DFT results

Within HSE06, monoclinic GeSb4S7(001) surface in #11 (outermost layer S, subsurface Sb, from the bulk band edges) is found to have an ionization energy of 5.79 eV.
Within r2SCAN, the (101) surface of Ag2PdF6 in P42/mnm (ending in AgF over F, from the bulk band edges) is found to have an ionization energy of 6.85 eV.
Within r2SCAN, cubic Mo4GaSe8(111) surface (outermost layer Ga, subsurface Se, from the bulk band edges) is found to have an ionization energy of 5.61 eV.
Within r²SCAN+U, orthorhombic MoY3O7(001) surface in #20 (outermost layer 2 O, subsurface YMo, from the bulk band edges) is found to have an ionization energy of 4.89 eV.